We ran DFT-r2SCAN on CaMnOS (Pnma) and found that its effective mass of holes in the a direction is 1.5 m0, its hole effective mass along the b axis is 8.4 m0 and its m*_h,∥c is 20 m0.
When AgTeO4 (P2/m) is calculated with r2SCAN+rVV10, the hole mass 2° off [101] is 6.7 m0, the hole effective mass along the b axis is 6.8 m0 and the hole mass 2° off [10−1] is 37 m0.